Computed values

When the band of the antisymmetric N-C stretch of CH3 bonded to N (mixed with the rock of CH3 bonded to N; one mode per cell) at the reacting site after the step O-H* + SiMe2(NMe2)2 → O-SiMe2(NMe2)* + HNMe2 on hydroxylated α-cristobalite SiO<sub>2</sub>(101) (single silanols, 4.9 OH/nm²) (supercell cross-section 1.6 nm²) is calculated with rev-vdW-DF2 (remark: not checked against measurements; the product may have lower forms), the IR intensity per cell with the field normal to the surface is 0.4 km/mol.
When the band of the O-H stretch of OH bonded to three Hf (one mode per cell) at the reacting site before the step O-H* + O-HfCl3* → (O)2HfCl2* + HCl (earlier: HfCl4 binds at O-H and loses Cl as HCl; one surface proton had also moved) on hydroxylated m-HfO<sub>2</sub>(001) (7.6 μ-OH per nm²) (supercell cross-section 1.1 nm²) is calculated with PBEsol (remark: not checked against measurements), the IR intensity per cell with the field normal to the surface is 0.1 km/mol.